Calculated properties

Formula; Space group; Case; Theory; N(E) within ~0.2 eV of EF [states/eV per atom]
In4GaAsSb4; R3m, rhombohedral; at 3 GPa; DFT (LDA); 0.046